Simulation summary

formula & space group & case & theory & result \\
\hline
Ge$_2$Te$_3$ & R$\bar{3}$, rhombohedral & - & r2SCAN+rVV10 & volumetric mass density 5.17 g cm⁻³; formation energy with respect to competing phases 2 meV/atom; cohesive energy per atom 3.18 eV/atom \\
CuYO$_3$ & Cmme, orthorhombic & - & r2SCAN+U & volumetric mass density 5.43 g cm⁻³; formation energy with respect to competing phases 103 meV/atom \\
CsLiSi2Te3 & R3 & - & DFT-PBEsol & volumetric mass density 4.04 g cm⁻³; formation energy with respect to competing phases 250 meV/atom \\
Zr$_3$SiC$_2$ & P6$_3$/mmc, hexagonal & spin polarization neglected & DFT-r2SCAN & volumetric mass density 5.93 g cm⁻³; cohesive energy per atom 7.07 eV/atom; density of states at the Fermi energy 0.282 per eV per atom \\
breathing pyrochlore Cr$_4$GaLiO$_8$ & - & - & r2SCAN+U & volumetric mass density 4.87 g cm⁻³; formation energy with respect to competing phases -26 meV/atom \\
Ca$_2$Rb$_{10}$O$_7$ & P1, triclinic & - & DFT-r2SCAN & volumetric mass density 3.73 g cm⁻³; cohesive energy per atom 3.11 eV/atom \\
BaS$_8$ & C2, monoclinic & - & DFT-r2SCAN & volumetric mass density 2.24 g cm⁻³; cohesive energy per atom 3.33 eV/atom \\
Pd$_4$CuO$_5$ & P4$_2$/m, tetragonal & - & r2SCAN+U & volumetric mass density 7.77 g cm⁻³; formation energy with respect to competing phases 5 meV/atom; density of states at the Fermi energy 0.12 per eV per atom \\
α-VNaO$_2$ & - & - & r2SCAN+U & volumetric mass density 4.21 g cm⁻³; formation energy with respect to competing phases -51 meV/atom \\
Os$_2$Pa & P6$_3$/mmc, hexagonal & - & DFT-r2SCAN & volumetric mass density 18.88 g cm⁻³; formation energy with respect to competing phases 28 meV/atom; cohesive energy per atom 7.84 eV/atom; density of states at the Fermi energy 1.29 per eV per atom \\
B$_{22}$P$_4$S$_3$ & R$\bar{3}$m, rhombohedral & - & DFT-r2SCAN & volumetric mass density 2.61 g cm⁻³; formation energy with respect to competing phases 46 meV/atom; cohesive energy per atom 5.79 eV/atom \\
YNbO3 & P21 & no spin & r2SCAN+rVV10 & volumetric mass density 6.08 g cm⁻³; cohesive energy per atom 7.28 eV/atom \\